First-principles data

At the DFT (r2SCAN) level, Sc6As5Se [C2/m] shows an atomic volume of 20.5 Å^3/atom. At the rev-vdW-DF2 level, ordered Ta2Se0.25S0.75 [I4mm, no. 107] shows an E_f of -0.61 eV per atom. According to WC, a neutral yttrium-on-tungsten antisite in Y3WO7 [C2221, no. 20] (44-atom cell) has a DOS within ~0.4 eV of E_F of 0.180 states/eV per atom. According to vdW-DF2, rhodium incorporated on the nickel sublattice in BaNiO3 [P63mc, no. 186] (1 in 6) has a calculated largest energy gap near the Fermi level of 0.791 eV and a calculated ε(lowest unoccupied) − ε(highest occupied) of 0.000 eV. At the hybrid DFT (HSE06) level, a (11-20)-oriented surface of Ga2AlB2As5 [R3m, no. 160] (7.5 Å film) shows a CBM depth below vacuum of 4.05 eV. At the DFT (r2SCAN) level, the (110) surface of FeSi2 [Fm-3m] (5.7 Å film) shows a surface energy per unit area of 1.67 J/m². At the DFT (PBEsol) level, a neutral vacancy on the barium sublattice (18-fold site) in Ba3Ga5 [P63/mmc, no. 194] (32-atom cell) shows a DOS within ~0.4 eV of E_F of 0.446 states/eV per atom. According to hybrid DFT (HSE06), Co2ZnSi [Cmmm, no. 65] has a calculated band gap of 0.00 eV. According to hybrid DFT (HSE06), cadmium incorporated on the silver sublattice in LaPt4Ag [F-43m, no. 216] (1 in 4) has a DOS within ~0.4 eV of E_F of 0.433 states/eV per atom. At the PBEsol+D3(BJ) level, lead incorporated on the aluminum sublattice (site 3 of 3) in Ga4Al3P4As3 [R3m, no. 160] (1 in 9) shows a calculated largest energy gap near the Fermi level of 0.655 eV and a calculated ε(lowest unoccupied) − ε(highest occupied) of 0.000 eV. According to DFT (r2SCAN), the (100) surface of LiCl2 [P-1] (17.5 Å film) has a surface energy per unit area of 0.15 J/m². At the r2SCAN+rVV10 level, a (311)-oriented surface of alpha-Sn (7.9 Å film, hydrogen-capped) shows a CBM depth below vacuum of 3.80 eV.